non-crystalline HfO2 with an areal fluorine density of 6.7 atoms nm⁻², bis(ethylcyclopentadienyl)ruthenium adsorbed, in-plane cell area 1.19 nm² | r2SCAN+rVV10 (remark: crowded by its periodic images; one patch of a glass that a learned potential made; the slab has a lower form) | shortest distance from the molecule's C to the surface's Hf 2.87 Å | net Bader charge of the adsorbed molecule 0.07 e